Computed values

MnCdTe2 in R3m by PET-OMat-S (machine-learned potential) (remark: not the ground state) => average volume per atom 34.1 Å3/atom
NbMoS₃Se in P3m1, under an applied pressure of 6 GPa by PBE => electronic density of states near the Fermi level (within about 0.2 eV) 0.417 states/eV per atom